Computed values

Compound; System; Method; Remark; Result
breaking of the Si-O bond in a cluster model of SiO2, Si(OSiH3)(OH)F-OSiH3, on reaction with OH⁻ in the aqueous phase; plus 3 explicit H2O, etchant conc. 1 M, proceeding associatively; r²SCAN-D4/SMD//B3LYP-D4; this method missed its lab check; "free energy of the pre-reaction complex with respect to the isolated reactants at 25 °C -29.7 kJ/mol; ΔG_TS1 relative to the sum of the isolated reactants (Si–O bond making, T = 25 °C) 23.7 kJ/mol; G_rel of the intermediate (adduct, 25 °C, separated reactants as reference) -26.3 kJ/mol; free energy of the second transition state (Si–O bond breaking) relative to the isolated reactants at 25 °C 5.1 kJ/mol; Gibbs energy ΔG of the post-reactive complex relative to the reactants at infinite separation (25 °C) -28.1 kJ/mol"
amorphous form of InGaZnO4; "In atom (with a share of the trapped electrons; neighbours O at 2.14, 2.18 and 2.24 Å; nearest metal Zn at 2.94 Å; 2.59 Å from the defect) at interstitial H (charge -1; as a hydroxyl; nearest metals Zn at 2.4 Å, In at 2.6 Å, In at 2.6 Å, Zn at 2.8 Å and In at 3.2 Å)"; LAK ΔSCF on r²SCAN geometries; "not checked against measurements; a learned potential made the glass; it may ionize in a larger cell; metals trap two of the electrons, and in HSE06 such forms are almost never as stable as charge +1; includes a lasting rearrangement of the glass; without the cell's charged background, about 0.2 eV higher per unit of positive charge"; EB(In 3d) − ⟨EB(In 3d, defect-free film)⟩ -0.88 eV